Computed values

When Zr3IrCuNiAl3 (P-6, no. 174) is calculated with GGA-PBEsol, the lowest optical phonon frequency at Γ (imaginary shown as negative) is 133.4 1/cm, the phonon-limited basal-plane resistivity at room temperature is 397.6 uOhm cm, the phonon-limited electrical resistivity ρc at room temperature is 18.55 uOhm cm, the e-ph coupling constant is 0.316 and the conduction-electron mean free path at room temperature is 6.690 nm.

When MoCo3 (I4/mmm, no. 139) is calculated with SevenNet-0 (machine-learned potential), the lowest optical phonon frequency at Γ (imaginary shown as negative) is 151.9 1/cm.

When HgHf2Ti (P4/mmm, no. 123) is calculated with r²SCAN, the lowest optical phonon frequency at Γ (imaginary shown as negative) is 73.00 1/cm.

When AgHg2ScSe4 (I-42m, no. 121) is calculated with GGA-PBEsol, the lowest optical phonon frequency at Γ (imaginary shown as negative) is 17.74 1/cm.